| compound | theory | result |
|---|---|---|
| Au/AlP (001) | r²SCAN | interface energy 0.507 J/m² |
| film of fcc Pd (100) on olivine-type Ca₂GeO₄ (100), lattice match 2 | r²SCAN+rVV10 | shortest distance across 2.27 Å; interface dipole 2.66 eV |
| Cmce BaSiN2(010) on R-3 ZnPtF6(01-12) | r²SCAN+rVV10 with HSE06 band edges | valence offset (film less substrate) 3.29 eV; conduction offset (film less substrate) 3.16 eV |
| cubic GaAs (110) with a cubic RbBr (110) overlayer | r²SCAN+rVV10 with HSE06 band edges | valence offset (film less substrate) -3.41 eV; conduction offset (film less substrate) 0.644 eV |
| interface between NiAl (110) and CaZrO₃ (001) | r²SCAN+rVV10 | spacing 2.15 Å |
| rhombohedral CaSnF₆ (01-12) with a loellingite FeAs₂ (001) overlayer | r²SCAN+rVV10 with HSE06 band edges | valence offset (film less substrate) 6.23 eV; conduction offset (film less substrate) -0.421 eV |
| Fd-3m C(111) on Pnnm InS(010), fit 2 | r²SCAN+rVV10 | shortest distance across 1.85 Å |
| Cmc21 Si2N2O(110) on P63mc ZnO(10-10) | r²SCAN+rVV10 with HSE06 band edges | valence offset (film less substrate) -0.726 eV; conduction offset (film less substrate) 3.40 eV |